{"compound": "ordered BiSbSe0.5Te2.5", "space_group": "Pm", "system": "freestanding sheet, layer count 1", "method": "LDA", "remark": "doubtful: it includes the strain energy of another functional's geometry", "formation energy [eV atom⁻¹]": -0.1}
{"compound": "baddeleyite-type HfO2", "system": "substitutional H impurity at the O site (3-fold site), 1 out of 16", "method": "PBE", "ΔE_sub [eV]": 5.9}
{"compound": "wurtzite ZnS(11-20) slab", "system": "7.7-Å-thick slab", "method": "HSE06@PBE", "computed electronic band gap [eV]": 3.8, "experimental value": "bulk ZnS (2H, P63mc): band gap = 3.91 eV (2 K, gap at Gamma)"}
{"compound": "ordered GaTe0.75S0.25", "space_group": "P3m1", "system": "substitutional Ge impurity at the Ga site (site 1 of 4), -2% biaxial strain in the (0001) plane, 1/16 doping", "method": "LDA", "remark": "doubtful", "net magnetic moment of the simulation cell (spin only) [μB]": 0.000, "maximum site-projected spin moment [μB]": 0.000}
{"compound": "ordered InTe0.5Se0.25S0.25", "space_group": "P3m1", "method": "LDA", "computed energy of the lowest unoccupied state relative to the highest occupied state [eV]": 0.090}
{"compound": "AlCd2AgTe4", "space_group": "Amm2", "system": "substitutional Fe impurity at the Cd site (site 2 of 2), 12.5% Fe doping", "method": "r2SCAN", "a-axis lattice constant [Å]": 9.009, "b lattice parameter [Å]": 8.947, "c-axis lattice parameter [Å]": 12.94, "average nearest-neighbor distance at the 4-coordinate dopant site [Å]": 2.676, "per-atom volume change ΔV/V0 [%]": -1.294}
{"compound": "NiPtCoRu(1 1 0) slab", "space_group": "P4mm", "system": "5.6-Å-thick slab", "method": "r2SCAN", "remark": "doubtful", "magnetization M [μB per atom]": 1.0}
{"compound": "Ti3S5Se", "system": "neutral S monovacancy (site 2 of 5) in a sheet, cell size N_atoms = 27", "method": "PBEsol", "N(E) within ~0.4 eV of EF [states/eV per atom]": 0.353}
{"compound": "ordered In0.5Ga0.5S0.5Se0.5", "space_group": "R3m", "method": "PBE+D3(BJ)", "bulk modulus [GPa]": 31}
{"compound": "zinc-blende ZnSe(1 1 0) slab", "space_group": "F-43m", "system": "6.0-Å-thick slab", "method": "Stillinger-Weber (force field)", "surface energy [J/m2]": 1.0, "experimental value": "surface energy = 0.6 J/m² ((110) face, fracture energy, fracture experiments)"}
{"compound": "ordered Hf0.25Ti0.25Zr0.5SiO4", "space_group": "C2", "system": "neutral O monovacancy (site 3 of 8), cell size N_atoms = 24", "method": "PBE", "greatest distance moved by any host atom [Å]": 0.219}
{"compound": "Ag(3 1 1) slab", "space_group": "Fm-3m", "system": "12.5-Å-thick slab", "method": "PET-OMat-S (machine-learned potential)", "surface energy [J/m2]": 0.8, "experimental value": "Ag (Fm-3m): mean surface energy = 1.12 J/m² (at the melting point)"}